Compound	Case	Method	Remark	Result
reaction Rh(CH2CHCHCH2)(Cp)* → Rh(cyclo[CCHCHCHCH])(CH2CHCHCH2)* + H* on Rh(111) precovered with 10.2 O per nm²	1.57 nm² cell	harmonic transition-state theory on RPBE//rev-vdW-DF2	an adsorbate's ring lies on the surface, and has nearly left its metal; only an estimate, as no saddle converged; may be too fast, as any rise to the separated fragments isn't counted; the reactant is unbound in this method, so this means little	200 °C forward rate constant, log10(k/s⁻¹) 5.6; 300 °C forward rate constant, log10(k/s⁻¹) 7.0; 400 °C forward rate constant, log10(k/s⁻¹) 8.0
CH3NC(CH3)NCH2* → CH3NC(CH3)NCH* + H* on Al/Ru-terminated RuAl(110)	-	harmonic transition-state theory on RPBE//rev-vdW-DF2	-	200 °C forward rate constant, log10(k/s⁻¹) 12.9; 300 °C forward rate constant, log10(k/s⁻¹) 13.0; 400 °C forward rate constant, log10(k/s⁻¹) 13.0; log10 of the reverse rate constant in s⁻¹ at 300 °C, per site at unit coverages 7.5; reactive sticking coefficient at 300 °C (log10) 0.0
Langmuir–Hinshelwood step MoO2Cl2* + Al* → MoO2Cl* + AlCl* on the (110) surface of Mo precovered with 14.3 Al per nm²	1.12 nm² cell	harmonic transition-state theory on rev-vdW-DF2	this method missed its lab check on clean surfaces' barriers; it may split as it lands; the barrier may be too low, as DFT didn't follow the whole path; may be too fast, as any rise to the separated fragments isn't counted	log10 of the forward rate constant in s⁻¹ at 200 °C, per site at unit coverages 7.2; log10 of the forward rate constant in s⁻¹ at 300 °C, per site at unit coverages 8.2; log10 of the forward rate constant in s⁻¹ at 400 °C, per site at unit coverages 8.9
Ru(acac)3* → Ru(CH3C(O)CHC(CH2)O)(acac)2* + H* step on ruthenium (10-15) bearing 10.6 adsorbed B atoms per nm²	1.69 nm² cell, acac: acetylacetonate	harmonic transition-state theory on r2SCAN+rVV10//rev-vdW-DF2	the same calculation in rev-vdW-DF2 missed its lab check on clean surfaces' barriers; the surface itself rearranges; the program warned about an electronic state; the search may have missed a lower arrangement of the layer; may be too fast, as any rise to the separated fragments isn't counted	200 °C forward rate constant, log10(k/s⁻¹) 9.4; 300 °C forward rate constant, log10(k/s⁻¹) 10.1; 400 °C forward rate constant, log10(k/s⁻¹) 10.5
SiH3Cl* → SiH2Cl* + H* step on Si-terminated CoSi2(111) at a PF3 precoverage of 1.8 nm⁻²	1.12 nm² cell	harmonic transition-state theory on optB88-vdW//rev-vdW-DF2	the same calculation in rev-vdW-DF2 missed its lab check on clean surfaces' barriers; the saddle is mainly another motion than the bond's breaking; DFT didn't follow the whole path	200 °C forward rate constant, log10(k/s⁻¹) 6.3; 300 °C forward rate constant, log10(k/s⁻¹) 7.4; 400 °C forward rate constant, log10(k/s⁻¹) 8.2; log10 of the reverse rate constant in s⁻¹ at 300 °C, per site at unit coverages 2.7
splitting of an acac ligand from adsorbed Ir(acac)3, giving adsorbed Ir(acac)2 and co-adsorbed acac, on the iridium (111) surface precovered with 3.7 CH3 per square nanometre	1.61 nm² cell, acac: acetylacetonate	harmonic transition-state theory on RPBE//rev-vdW-DF2	DFT didn't follow the whole path; may be too fast, as any rise to the separated fragments isn't counted; the reactant is unbound in this method, so this means little	200 °C forward rate constant, log10(k/s⁻¹) -5.3; 300 °C forward rate constant, log10(k/s⁻¹) -2.0; 400 °C forward rate constant, log10(k/s⁻¹) 0.3
the reaction CNH2* → CNH* + H* on Al-terminated NiAl(100)	-	harmonic transition-state theory on RPBE//rev-vdW-DF2	-	200 °C forward rate constant, log10(k/s⁻¹) 4.1; 300 °C forward rate constant, log10(k/s⁻¹) 5.7; 400 °C forward rate constant, log10(k/s⁻¹) 6.8; log10 of the reverse rate constant in s⁻¹ at 300 °C, per site at unit coverages -3.3
CCHCHCCHC(ads) → CHCCHCHC(ads) + C(ads) on tetragonal MoSi2(110) with mixed Mo–Si termination	-	harmonic transition-state theory on RPBE//rev-vdW-DF2	-	200 °C forward rate constant, log10(k/s⁻¹) -6.0; 300 °C forward rate constant, log10(k/s⁻¹) -2.5; 400 °C forward rate constant, log10(k/s⁻¹) -0.1; log10 of the reverse rate constant in s⁻¹ at 300 °C, per site at unit coverages 0.1
reaction Al(N(CH3)2)3* + ZrCpCl3* → Al(N(CH3)2)3Cl* + ZrCpCl2* on Al-terminated D023-ZrAl3(110)	-	harmonic transition-state theory on optB88-vdW//rev-vdW-DF2	the same calculation in rev-vdW-DF2 missed its lab check on barriers	log10 of the forward rate constant in s⁻¹ at 200 °C, per site at unit coverages 0.5; log10 of the forward rate constant in s⁻¹ at 300 °C, per site at unit coverages 2.6; log10 of the forward rate constant in s⁻¹ at 400 °C, per site at unit coverages 4.1; log10 of the reverse rate constant in s⁻¹ at 300 °C, per site at unit coverages 2.7